compound & space group & case & theory & remark & work function Φ [eV] \\
\hline
rhombohedral BaMg2Ag2Ga2(10-11) surface & R-3m & 7.8 Å thick film & r2SCAN & - & 3.78 \\
hexagonal GaAl2C(10-10) surface & P63/mmc & 7.9 Å thick film & r2SCAN & doubtful & 4.22 \\